crystal, case, functional, remark, result
gaseous RuOI⁻, "quintet, anion of: iodooxoruthenium", ωB97X-D3(BJ), -, Hirshfeld charge on the Ru atom 0.11 e; Hirshfeld charge on the O atom -0.56 e; Hirshfeld charge on the I atom -0.55 e; Hirshfeld spin population on the Ru atom 3.19; Hirshfeld spin population on the O atom 0.67; Hirshfeld spin population on the I atom 0.14
gaseous RuI2(CO)3⁺, "doublet, rearranged, cation of: tricarbonyldiiodoruthenium", ωB97X-D3(BJ), -, Hirshfeld charge on the Ru atom 0.36 e; Hirshfeld charge on each I atom 0.13 e; Hirshfeld spin population on the Ru atom 0.02; Hirshfeld spin population on each I atom 0.49
gaseous Ru(acac)(cod)⁻, "singlet, anion of: (acetylacetonato)(1,5-cyclooctadiene)ruthenium", ωB97X-D3(BJ), -, "Hirshfeld charge on the Ru atom 0.30 e; Hirshfeld charge on the acetylacetonato ligand -0.45 e; Hirshfeld charge on the 1,5-cyclooctadiene ligand -0.85 e"
gaseous Ru(allyl)Cl(CO)2⁻, "doublet, anion of: (allyl)dicarbonylchlororuthenium", ωB97X-D3(BJ), -, Hirshfeld charge on the Ru atom 0.24 e; Hirshfeld charge on the allyl ligand -0.35 e; Hirshfeld charge on the Cl atom -0.47 e; least positive Hirshfeld charge on one carbonyl ligand -0.24 e; most positive Hirshfeld charge on one carbonyl ligand -0.19 e; Hirshfeld spin population on the Ru atom 0.71
gaseous Ru(CO)3(CNMe)⁺, "doublet, cation of: tricarbonyl(methyl isocyanide)ruthenium", ωB97X-D3(BJ), -, Hirshfeld charge on the Ru atom 0.35 e; least positive Hirshfeld charge on one carbonyl ligand 0.10 e; most positive Hirshfeld charge on one carbonyl ligand 0.12 e; Hirshfeld charge on the methyl isocyanide ligand 0.30 e; Hirshfeld spin population on the Ru atom 0.98; lowest Hirshfeld spin population on one carbonyl ligand 0.00
gaseous RuCpMe⁺, "doublet, cation of: (cyclopentadienyl)(methyl)ruthenium", ωB97X-D3(BJ), -, Hirshfeld charge on the Ru atom 0.62 e; Hirshfeld charge on the cyclopentadienyl ligand 0.39 e; Hirshfeld charge on the methyl ligand 0.00 e; Hirshfeld spin population on the Ru atom 0.81; Hirshfeld spin population on the cyclopentadienyl ligand 0.09; Hirshfeld spin population on the methyl ligand 0.11
gaseous Ru(MeCp)H⁻, "doublet, anion of: hydrido(methylcyclopentadienyl)ruthenium", ωB97X-D3(BJ), a ground state's spin is unsure, Hirshfeld charge on the Ru atom -0.02 e; Hirshfeld charge on the methylcyclopentadienyl ligand -0.71 e; Hirshfeld charge on the lone H on the central Ru -0.27 e; Hirshfeld spin population on the Ru atom 0.88; Hirshfeld spin population on the methylcyclopentadienyl ligand 0.10; Hirshfeld spin population on the lone H on the central Ru 0.02
gaseous Ru(CO)4(PH3)⁻, "doublet, anion of: tetracarbonyl(phosphine)ruthenium", ωB97X-D3(BJ), the ion is at best metastable, Hirshfeld charge on the Ru atom 0.08 e; least positive Hirshfeld charge on one carbonyl ligand -0.37 e; most positive Hirshfeld charge on one carbonyl ligand -0.22 e; Hirshfeld charge on the phosphine ligand -0.02 e; Hirshfeld spin population on the Ru atom 0.21; lowest Hirshfeld spin population on one carbonyl ligand 0.01
gaseous RuCp(CO)2⁺, "singlet, cation of: dicarbonyl(cyclopentadienyl)ruthenium", ωB97X-D3(BJ), -, Hirshfeld charge on the Ru atom 0.44 e; Hirshfeld charge on the cyclopentadienyl ligand 0.37 e; Hirshfeld charge on each carbonyl ligand 0.09 e
gaseous RuF⁻, "quintet, anion of: ruthenium monofluoride", ωB97X-D3(BJ), -, Hirshfeld charge on the Ru atom -0.53 e; Hirshfeld charge on the F atom -0.47 e; Hirshfeld spin population on the Ru atom 3.83; Hirshfeld spin population on the F atom 0.17
gaseous RuI2⁺, "sextet, cation of: ruthenium diiodide", ωB97X-D3(BJ), a ground state's spin is unsure, Hirshfeld charge on the Ru atom 0.64 e; Hirshfeld charge on each I atom 0.18 e; Hirshfeld spin population on the Ru atom 3.53; Hirshfeld spin population on each I atom 0.73
gaseous Ru(O)H⁺, "triplet, cation of: hydridooxoruthenium", ωB97X-D3(BJ), a ground state's spin is unsure, Hirshfeld charge on the Ru atom 1.06 e; Hirshfeld charge on the O atom -0.08 e; Hirshfeld charge on the H atom 0.02 e; Hirshfeld spin population on the Ru atom 1.51; Hirshfeld spin population on the O atom 0.47; Hirshfeld spin population on the H atom 0.02
gaseous RuCl2(CO)2⁺, "doublet, cation of: dicarbonyldichlororuthenium", ωB97X-D3(BJ), a ground state's spin is unsure, Hirshfeld charge on the Ru atom 0.63 e; Hirshfeld charge on each Cl atom -0.03 e; Hirshfeld charge on each carbonyl ligand 0.22 e; Hirshfeld spin population on the Ru atom 0.47; Hirshfeld spin population on each Cl atom 0.26; Hirshfeld spin population on each carbonyl ligand 0.00
gaseous RuBr⁺, "quintet, cation of: ruthenium monobromide", ωB97X-D3(BJ), -, Hirshfeld charge on the Ru atom 0.91 e; Hirshfeld charge on the Br atom 0.09 e; Hirshfeld spin population on the Ru atom 3.44; Hirshfeld spin population on the Br atom 0.56
gaseous RuOCl3, name: trichlorooxoruthenium, ωB97X-D3(BJ), -, Hirshfeld charge on the Ru atom 0.66 e; Hirshfeld charge on the O atom -0.20 e; least positive Hirshfeld charge on one Cl atom -0.16 e; most positive Hirshfeld charge on one Cl atom -0.15 e; Hirshfeld spin population on the Ru atom 0.62; Hirshfeld spin population on the O atom 0.20
gaseous RuH4, name: ruthenium tetrahydride, ωB97X-D3(BJ), -, Hirshfeld charge on the Ru atom 0.28 e; least positive Hirshfeld charge on one H atom -0.09 e; most positive Hirshfeld charge on one H atom -0.02 e